Al3Mn2Li2 (I4/mmm, #139) | r2SCAN | energy of formation: -0.23 eV/atom
Sn4InSb (R-3m, #166) | r2SCAN | energy of formation: 0.02 eV/atom
CdAlSbTe (R3m) | HSE06+D3 | energy of formation: -0.10 eV/atom
Os3CrTi2 (P-3m1, #164) | r2SCAN | energy of formation: -0.46 eV/atom
ordered Hg0.25Cd0.75O (I-42m, #121) | r²SCANh | energy of formation: -0.91 eV/atom
Sm3La5O12 (P3m1, #156) | HSE06 | energy of formation: -3.51 eV/atom
RaBa3Al8O16 (P-31m) | r2SCAN | energy of formation: -3.31 eV/atom
MoScO3 (R-3, #148) | r²SCAN+U | energy of formation: -2.91 eV/atom
Bi4LiS7 (C2/m, #12) | r²SCAN+rVV10 | energy of formation: -0.52 eV/atom
CuBaAs (P6_3/mmc, #194) | r²SCAN+rVV10 | energy of formation: -0.91 eV/atom
PdMnSb4 (P2/m, #10) | r2SCAN | energy of formation: -0.22 eV/atom
In5LiSe8 (P-42m, #111) | r²SCAN+rVV10 | energy of formation: -0.77 eV/atom
RbSn30MoSe32 (P1) | r²SCAN+rVV10 | energy of formation: -0.48 eV/atom
Ba5Ta24SiO66 (P1) | r2SCAN | energy of formation: -3.13 eV/atom
TiAs2O7 (C2, #5) | HSE06 | energy of formation: -1.80 eV/atom
Cu4GeO6 (C2, #5) | r²SCAN+U+rVV10 | energy of formation: -1.04 eV/atom
Au3CuU2 (Fmmm, #69) | r2SCAN | energy of formation: -0.37 eV/atom
YCo2Al (Pmma) | r2SCAN | energy of formation: -0.30 eV/atom
Sr19O20 (P4/n, #85) | r2SCAN | energy of formation: -2.82 eV/atom
Sn6PrLa (Amm2, #38) | r2SCAN | energy of formation: -0.55 eV/atom
MgCa4S5 (I4/m, #87) | r2SCAN | energy of formation: -2.28 eV/atom
Co8Mn3BaGe3As2 (P4/mmm, #123) | r2SCAN | energy of formation: -0.36 eV/atom
BeZnS2 (P4_12_12, #92) | r²SCAN+rVV10 | energy of formation: -1.03 eV/atom
TaRhO4 (Pna2_1, #33) | r2SCAN | energy of formation: -2.17 eV/atom
Hf4NbC4N (Cm) | r2SCAN | energy of formation: -1.20 eV/atom
BiNiMn4Te (Ima2, #46) | r2SCAN | energy of formation: -0.17 eV/atom
CaRhOHTe2 (R3m, #160) | r²SCAN+rVV10 | energy of formation: -1.31 eV/atom
BeSc2Te4 (Fd-3m) | r²SCAN+rVV10 | energy of formation: -1.12 eV/atom
rock-salt BaTe | PBE0 | energy of formation: -2.09 eV/atom; vs measured: formation enthalpy -64.4 kcal/mol (298 K)
LiFe3Rh4 (Im-3m) | r2SCAN | energy of formation: -0.25 eV/atom
Sc8Si5 (I4/mcm) | r2SCAN | energy of formation: -0.75 eV/atom
ZnBeScPO4F4 (I-4m2, #119) | r2SCAN | energy of formation: -3.07 eV/atom